DFT results

When the point defect Ga_{Sn} in rutile tin dioxide (charge state +1) is calculated with r²SCAN, the distance from Ga to O (the 4th nearest O) is 1.99 Å, the stretching force constant between Ga and O (the 4th nearest O) is 3.7 eV/Å², the distance from Ga to O (the 5th nearest O) is 2.04 Å, the stretching force constant between Ga and O (the 5th nearest O) is 1.8 eV/Å², the distance from Ga to O (the 6th nearest O) is 2.28 Å and the stretching force constant between Ga and O (the 6th nearest O) is 0.6 eV/Å².